DFT results

Task: estimate the PBEsol result for PdAuSn$_{8}$ in C222.
Answer: lowest optical-branch frequency at the BZ center (negative for an imaginary mode) 37.88 1/cm

Task: estimate the PBEsol result for ThCd$_{3}$ in P6$_{3}$/mmc.
Answer: lowest optical-branch frequency at the BZ center (negative for an imaginary mode) 35.40 1/cm

Task: estimate the EAM (force field) result for W6Mo in C2/m.
Answer: lowest optical-branch frequency at the BZ center (negative for an imaginary mode) 94.34 1/cm

Q: What does PBE give for TiWC in P3m1?
A: The lowest optical-branch frequency at the BZ center (negative for an imaginary mode) is 178.5 1/cm.

Task: estimate the SevenNet-l3i5+D3(BJ) (machine-learned potential) result for InGaS$_{3}$ in R3c.
Answer: lowest optical-branch frequency at the BZ center (negative for an imaginary mode) 49.76 1/cm

Q: What does PBE give for HfZrN in Pmn21?
A: The lowest optical-branch frequency at the BZ center (negative for an imaginary mode) is 32.18 1/cm.

Q: What does SevenNet-l3i5 (machine-learned potential) give for Ru$_{3}$Al in Immm (remark: doubtful: it relaxed to a cell whose proportions differ from the given one's by over 8%)?
A: The lowest optical-branch frequency at the BZ center (negative for an imaginary mode) is -26.63 1/cm.

Task: estimate the PET-OMAD-S (machine-learned potential) result for HfTiN in Pmn2$_{1}$.
Answer: lowest optical-branch frequency at the BZ center (negative for an imaginary mode) 111.0 1/cm

Q: What does PET-OMat-S+D3(BJ) (machine-learned potential) give for ordered In$_{0.5}$Ga$_{0.5}$S$_{0.5}$Se$_{0.5}$ in R3m?
A: The lowest optical-branch frequency at the BZ center (negative for an imaginary mode) is 18.94 1/cm.

Task: estimate the MACE-MPA-0 (machine-learned potential) result for Fe2RhCo in Fm-3m.
Answer: lowest optical-branch frequency at the BZ center (negative for an imaginary mode) 190.4 1/cm

Q: What does PBE give for NbWSi4 in Cmmm?
A: The lowest optical-branch frequency at the BZ center (negative for an imaginary mode) is 161.9 1/cm.

Task: estimate the PBEsol result for ordered Ta$_{0.5}$Nb$_{1.5}$VC$_{3}$ in C2/m.
Answer: lowest optical-branch frequency at the BZ center (negative for an imaginary mode) 85.31 1/cm

Q: What does SevenNet-l3i5 (machine-learned potential) give for Sn$_{2}$SiGe$_{3}$ in Cm?
A: The lowest optical-branch frequency at the BZ center (negative for an imaginary mode) is 64.81 1/cm.

Q: What does PET-OMat-S (machine-learned potential) give for CdNiSb4 in P21/c, No. 14?
A: The lowest optical-branch frequency at the BZ center (negative for an imaginary mode) is 16.99 1/cm.

Q: What does PBE give for PbSi$_{2}$Ge$_{3}$ in I$\bar{4}$m2?
A: The lowest optical-branch frequency at the BZ center (negative for an imaginary mode) is 43.91 1/cm.

Q: What does PET-OMAD-S (machine-learned potential) give for SbVTe4 in Pmn21?
A: The lowest optical-branch frequency at the BZ center (negative for an imaginary mode) is 18.51 1/cm.

Q: What does PET-OMat-S+D3(BJ) (machine-learned potential) give for ordered InTe$_{0.25}$Se$_{0.5}$S$_{0.25}$ in Pm?
A: The lowest optical-branch frequency at the BZ center (negative for an imaginary mode) is 34.14 1/cm.

Task: estimate the PBE+D3(BJ) result for AgInI4 in P2/m.
Answer: lowest optical-branch frequency at the BZ center (negative for an imaginary mode) 36.20 1/cm

Q: What does MACE-MPA-0 (machine-learned potential) give for Li2GaAlO4 in C2/m?
A: The lowest optical-branch frequency at the BZ center (negative for an imaginary mode) is 219.8 1/cm.

Task: estimate the MACE-MPA-0 (machine-learned potential) result for CaGeSi in R3m.
Answer: lowest optical-branch frequency at the BZ center (negative for an imaginary mode) 145.6 1/cm

Q: What does PBEsol give for Ni$_{3}$Sn$_{3}$Bi in Cm?
A: The lowest optical-branch frequency at the BZ center (negative for an imaginary mode) is 84.60 1/cm.

Task: estimate the MACE-MPA-0 (machine-learned potential) result for Pb3S2Se in I4/mmm.
Answer: lowest optical-branch frequency at the BZ center (negative for an imaginary mode) -28.40 1/cm

Task: estimate the SevenNet-0 (machine-learned potential) result for SnSi2Ge3 in Imm2.
Answer: lowest optical-branch frequency at the BZ center (negative for an imaginary mode) 66.69 1/cm

Task: estimate the SevenNet-0 (machine-learned potential) result for FeCo$_{3}$ in P2/m.
Answer: lowest optical-branch frequency at the BZ center (negative for an imaginary mode) 98.29 1/cm